Simulation summary

Q: What does DFT-PBEsol give for W₂NbGeSi₅ (I4mm)?
A: The DOS near EF (about ±0.2 eV) is 0.214 states/eV per atom.